When one N atom replacing one O atom in a-InGaZnO4 at a reduced density of 5.24 g/cm³ (at an O site originally bonded to Ga at 1.81 Å, Ga at 1.86 Å, Zn at 2.00 Å) is calculated with HSE06 (relaxed in HSE06) (remark: a learned potential made the glass; not checked against measurements, and a related check on crystals missed; one site in one model), the O-vacancy filling reaction energy vs. ½N2 (q_empty = 0, q_filled = -1, EF at CBM, favorable below zero) is 0.98 eV and the O-vacancy filling reaction energy vs. ½N2 (q_empty = +2, q_filled = -1, EF at CBM, favorable below zero) is -0.32 eV.